Simulation summary

At the ωB97M-V//ωB97X-D3(BJ) level, the gas-phase dissociation BH(OtBu)⁻ → B(OtBu) + H⁻ (remark: not checked against measurements) shows a dissociation energy at 0 K of 1.50 eV. At the ωB97M-V//ωB97X-D3(BJ) level, the gas-phase dissociation SiOF2⁻ → SiF2⁻ + O (remark: not checked against measurements) shows a dissociation energy at 0 K of 6.37 eV. According to ωB97M-V//ωB97X-D3(BJ), the gas-phase dissociation GeCl2(NEt2)⁻ → GeCl(NEt2) + Cl⁻ (remark: not checked against measurements) has a dissociation energy at 0 K of 1.45 eV. At the ωB97M-V//ωB97X-D3(BJ) level, LaF₃⁻(g) → LaF₂(g) + F⁻(g) (remark: not checked against measurements) shows a dissociation energy at 0 K of 4.11 eV. According to ωB97M-V//ωB97X-D3(BJ), the gas-phase dissociation SiFBrI⁺ → SiFI + Br⁺ (remark: not checked against measurements) has a dissociation energy at 0 K of 6.00 eV. According to ωB97M-V//ωB97X-D3(BJ), the gas-phase dissociation HfEt⁺ (rearranged) → Hf⁺ + C2H5 (remark: not checked against measurements; spin-contaminated; an atom's spin-orbit lowering may be too small) has a dissociation energy at 0 K of 2.90 eV. According to ωB97M-V//ωB97X-D3(BJ), the gas-phase dissociation Sn(OH)(Me-amd)⁺ → Sn(Me-amd)⁺ + OH (Me-amd: N,N'-dimethylacetamidinato) (remark: not checked against measurements) has a dissociation energy at 0 K of 2.12 eV. At the ωB97M-V//ωB97X-D3(BJ) level, the gas-phase reaction AlCl₂(OSiH₃)⁻ → AlCl₂⁻ + SiH₃O (remark: not checked against measurements) shows a dissociation energy at 0 K of 4.30 eV. At the ωB97M-V//ωB97X-D3(BJ) level, the gas-phase reaction BiI⁻ → Bi⁻ + I (remark: not checked against measurements; a ground state's spin is unsure) shows a dissociation energy at 0 K of 2.76 eV. According to ωB97M-V//ωB97X-D3(BJ), the gas-phase dissociation FeCpH(CO)2⁻ → FeCpH(CO)⁻ + CO (remark: not checked against measurements; the double hybrid and the other functionals disagree) has a dissociation energy at 0 K of 0.62 eV. According to ωB97M-V//ωB97X-D3(BJ), SiH(OH)₂⁻(g) → Si(OH)₂(g) + H⁻(g) (remark: not checked against measurements) has a dissociation energy at 0 K of 2.00 eV. According to ωB97M-V//ωB97X-D3(BJ), the gas-phase dissociation InHCl2⁻ → InCl2 + H⁻ (remark: not checked against measurements) has a dissociation energy at 0 K of 3.83 eV. According to ωB97M-V//ωB97X-D3(BJ), the gas-phase dissociation AlMe3(NMe3)⁺ → AlMe3 + NMe3⁺ (remark: not checked against measurements) has a dissociation energy at 0 K of 1.07 eV. At the ωB97M-V//ωB97X-D3(BJ) level, the gas-phase dissociation Mo(NtBu)2(OH)2⁺ → Mo(NtBu)2(OH) + OH⁺ (remark: not checked against measurements) shows a dissociation energy at 0 K of 9.63 eV. At the ωB97M-V//ωB97X-D3(BJ) level, the gas-phase dissociation Mo(NtBu)Cl2⁺ → Mo(NtBu)Cl + Cl⁺ (remark: not checked against measurements) shows a dissociation energy at 0 K of 9.25 eV. At the ωB97M-V//ωB97X-D3(BJ) level, the gas-phase dissociation SiF3O⁺ → SiOF2⁺ + F (remark: not checked against measurements) shows a dissociation energy at 0 K of 3.10 eV.